Simulation summary

formula  case  theory  remark  result
non-crystalline SiO2 with 4.1 surface OH groups per square nanometer  reaction O-H* + HfCp(NMe2)3 → O-Hf(NMe2)3* + CpH (HfCp(NMe2)3 = (cyclopentadienyl)tris(dimethylamido)hafnium), supercell area 1.45 nm², p_gas = 10 Pa  transition-state theory on HSE06-D3(BJ)//r2SCAN+rVV10  r2SCAN+rVV10 missed its lab check on sticking probabilities; a lower path may exist; includes a surface proton's move; one patch of a glass that a learned potential made; the slab has a lower form; with estimated vibrations  lg(r_net / s⁻¹) per site, competing pathways excluded, T = 150 °C -9.4; lg(r_net / s⁻¹) per site, competing pathways excluded, T = 250 °C -8.5; lg(r_net / s⁻¹) per site, competing pathways excluded, T = 350 °C -8.0; lg(r_net / s⁻¹) per site, competing pathways excluded, T = 450 °C -7.5
amorphous Si3N4 with 4.3 NH2 and 4.3 NH per 100 Å² of surface  reaction Mo(CO)6 → Mo(CO)5* + CO at a full inhibitor layer of 2,2,6,6-tetramethyl-3,5-heptanedione (enol) (bound by Hthd + NH2* → C11H19O2* + NH3; 1.7 per nm²), supercell area 1.16 nm², p_gas = 10 Pa  transition-state theory on rev-vdW-DF2//r2SCAN+rVV10  not checked against measurements; from a constrained structure, not a true saddle; its edge-sharing tetrahedra may be unusually reactive; one patch of a glass that a learned potential made; the final products' energy is unknown; the slab has a lower form; with estimated vibrations  lg(r_net / s⁻¹) per site, competing pathways excluded, T = 150 °C -65.0; lg(r_net / s⁻¹) per site, competing pathways excluded, T = 250 °C -52.7; lg(r_net / s⁻¹) per site, competing pathways excluded, T = 350 °C -44.2
bare W(110)  reaction Mo(MeCp)(CO)2(NO) → O* + C8H7MoNO2* (Mo(MeCp)(CO)2(NO) = dicarbonyl(methylcyclopentadienyl)(nitrosyl)molybdenum) at a full inhibitor layer of acetic acid (bound by AcOH → C2H3O2* + ½ H2; 7.4 per nm²), less one molecule per cell,, 1.48 nm² cell, gas at 10 Pa  transition-state theory on rev-vdW-DF2//r2SCAN+rVV10  not checked against measurements; a product has no bond to the surface, and might desorb; its electronic state is in doubt; with estimated vibrations  lg(r_net / s⁻¹) per site, competing pathways excluded, T = 150 °C -22.1; lg(r_net / s⁻¹) per site, competing pathways excluded, T = 250 °C -18.9; lg(r_net / s⁻¹) per site, competing pathways excluded, T = 350 °C -16.6
clean Ru(0001)  reaction Hf(NMe2)4 → Hf(NMe2)3* + NMe2* (Hf(NMe2)4 = tetrakis(dimethylamido)hafnium) at a full inhibitor layer of ethanethiol (bound by EtSH → C2H5S* + ½ H2; 6.3 per nm²), less one molecule per cell,, supercell area 1.57 nm², p_gas = 10 Pa  transition-state theory on rev-vdW-DF2//r2SCAN+rVV10  not checked against measurements; a structure isn't fully relaxed; from a constrained structure, not a true saddle; the final products' energy is unknown; the inhibitors move aside, over an unknown barrier; with estimated vibrations  lg(r_net / s⁻¹) per site, competing pathways excluded, T = 150 °C -41.9; lg(r_net / s⁻¹) per site, competing pathways excluded, T = 250 °C -35.2; lg(r_net / s⁻¹) per site, competing pathways excluded, T = 350 °C -30.6
clean Mo(110)  reaction SiH2(NEt2)2 → SiH(NEt2)2* + H* (SiH2(NEt2)2 = bis(diethylamino)silane) at a full inhibitor layer of butanethiol (bound by BuSH → C4H9S* + ½ H2; 5.9 per nm²), supercell area 1.54 nm², p_gas = 10 Pa  transition-state theory on rev-vdW-DF2//r2SCAN+rVV10  not checked against measurements; a surface atom is drawn up, over an unknown barrier; from a constrained structure, not a true saddle; the final products' energy is unknown; with estimated vibrations  lg(r_net / s⁻¹) per site, competing pathways excluded, T = 150 °C -76.6; lg(r_net / s⁻¹) per site, competing pathways excluded, T = 250 °C -62.6; lg(r_net / s⁻¹) per site, competing pathways excluded, T = 350 °C -53.0
clean TiN(100)  reaction MoO2Br2 → MoO2Br* + Br* at a full inhibitor layer of butanethiol (bound by BuSH → C4H9S* + ½ H2; 5.6 per nm²), supercell area 1.78 nm², p_gas = 10 Pa  transition-state theory on rev-vdW-DF2//r2SCAN+rVV10  not checked against measurements; from a constrained structure, not a true saddle; other bonds change too; the inhibitors move aside, over an unknown barrier; the product can fall back, so it assumes a further step that takes 1 s; the reference layer relaxed to a lower form; the top may be a constrained point on the way into the layer; with estimated vibrations  lg(r_net / s⁻¹) per site, competing pathways excluded, T = 250 °C -14.2; lg(r_net / s⁻¹) per site, competing pathways excluded, T = 400 °C -11.2; lg(r_net / s⁻¹) per site, competing pathways excluded, T = 550 °C -10.4
amorphous HfO2 with 6.7 OH per nm², carrying the product of O-H* + RuO4 → O-RuO3(OH)*  reaction RuO3(OH)* + H2 → RuHO2(OH)2*, 1.19 nm² cell, gas at 10 Pa  transition-state theory on r2SCAN+rVV10  not checked against measurements; its electronic state is in doubt; one patch of a glass that a learned potential made; other bonds change too; the product can fall back, so it assumes a further step that takes 1 s; with estimated vibrations  lg(r_net / s⁻¹) per site, competing pathways excluded, T = 150 °C -17.4; lg(r_net / s⁻¹) per site, competing pathways excluded, T = 250 °C -13.5; lg(r_net / s⁻¹) per site, competing pathways excluded, T = 350 °C -10.9; lg(r_net / s⁻¹) per site, competing pathways excluded, T = 450 °C -10.0
non-crystalline Al2O3 with 7.2 surface OH groups per square nanometer  reaction AcOH → OAc* + H* (by O-H scission; AcOH = acetic acid), supercell area 1.11 nm², p_gas = 10 Pa  transition-state theory on rev-vdW-DF2//r2SCAN+rVV10  this method missed its lab check on sticking probabilities; includes a surface proton's move; one patch of a glass that a learned potential made; the product can fall back, so it assumes a further step that takes 1 s; the slab has a lower form  lg(r_net / s⁻¹) per site, competing pathways excluded, T = 150 °C 0.2; lg(r_net / s⁻¹) per site, competing pathways excluded, T = 250 °C -1.3; lg(r_net / s⁻¹) per site, competing pathways excluded, T = 350 °C -3.2; lg(r_net / s⁻¹) per site, competing pathways excluded, T = 450 °C -4.5
Si(110), with one H on each top Si atom  reaction SiH3Me → SiH2Me* + H* (opening one of the surface's Si-Si bonds; SiH3Me = methylsilane), 1.25 nm² cell, gas at 10 Pa  transition-state theory on r2SCAN+rVV10  this method missed its lab check on sticking probabilities; the product can fall back, so it assumes a further step that takes 1 s; with estimated vibrations  lg(r_net / s⁻¹) per site, competing pathways excluded, T = 150 °C -27.1; lg(r_net / s⁻¹) per site, competing pathways excluded, T = 250 °C -21.7; lg(r_net / s⁻¹) per site, competing pathways excluded, T = 350 °C -19.4; lg(r_net / s⁻¹) per site, competing pathways excluded, T = 450 °C -18.3
clean Cu(111)  reaction Hf(OtBu)4 → Hf(OtBu)3* + OtBu* (Hf(OtBu)4 = tetrakis(tert-butoxo)hafnium) at a full inhibitor layer of butanethiol (bound by BuSH → C4H9S* + ½ H2; 6.1 per nm²), supercell area 1.48 nm², p_gas = 10 Pa  transition-state theory on r2SCAN+rVV10  not checked against measurements; a higher saddle may lie on the way; a product has no bond to the surface, and might desorb; a surface atom is drawn up, over an unknown barrier; an inhibitor lifts off the surface, over an unknown barrier; an unconfirmed saddle; includes a rearrangement of the surface; the inhibitors move aside, over an unknown barrier; the product can fall back, so it assumes a further step that takes 1 s; with estimated vibrations  lg(r_net / s⁻¹) per site, competing pathways excluded, T = 150 °C -44.5; lg(r_net / s⁻¹) per site, competing pathways excluded, T = 250 °C -39.1; lg(r_net / s⁻¹) per site, competing pathways excluded, T = 350 °C -35.3
clean Co(0001)  reaction [C6H5N]H* + MoO2Cl2 → [C6H5N]MoOCl2(OH)* at a full inhibitor layer of aniline (bound by aniline → C6H6N* + ½ H2; 2.0 per nm²), less one molecule per cell,, supercell area 1.47 nm², p_gas = 10 Pa  transition-state theory on rev-vdW-DF2//r2SCAN+rVV10  not checked against measurements; a higher saddle may lie on the way; an upper limit; other bonds change too; with estimated vibrations  lg(r_net / s⁻¹) per site, competing pathways excluded, T = 250 °C 4.2; lg(r_net / s⁻¹) per site, competing pathways excluded, T = 400 °C 4.2; lg(r_net / s⁻¹) per site, competing pathways excluded, T = 550 °C 3.8
hydroxylated m-ZrO2(-111) slab carrying 4.5 bridging OH per nm²  reaction O-[C3H9Si]* + HfCl4 → O-HfCl3* + [C3H9Si]Cl at a full inhibitor layer of (dimethylamino)trimethylsilane (bound by SiMe3(NMe2) + H* → SiC3H9* + C2H7N; 3.0 per nm²), supercell area 1.33 nm², p_gas = 10 Pa  transition-state theory on HSE06-D3(BJ)//r2SCAN+rVV10  not checked against measurements; from a constrained structure, not a true saddle; the top may be a constrained point on the way into the layer; with estimated vibrations  lg(r_net / s⁻¹) per site, competing pathways excluded, T = 150 °C -5.3; lg(r_net / s⁻¹) per site, competing pathways excluded, T = 250 °C -4.3; lg(r_net / s⁻¹) per site, competing pathways excluded, T = 350 °C -3.6
amorphous TiO2 (4.1 OH per nm²) that has undergone O-H* + MoO2Cl2 → O-MoO2Cl* + HCl  reaction MoO2Cl* + H2 → MoHOCl(OH)*, supercell area 1.46 nm², p_gas = 10 Pa  transition-state theory on r2SCAN+rVV10  not checked against measurements; one patch of a glass that a learned potential made; the precursor's own reaction is doubtful; the product can fall back, so it assumes a further step that takes 1 s; with estimated vibrations  lg(r_net / s⁻¹) per site, competing pathways excluded, T = 150 °C -15.5; lg(r_net / s⁻¹) per site, competing pathways excluded, T = 250 °C -13.3; lg(r_net / s⁻¹) per site, competing pathways excluded, T = 350 °C -13.1; lg(r_net / s⁻¹) per site, competing pathways excluded, T = 450 °C -13.0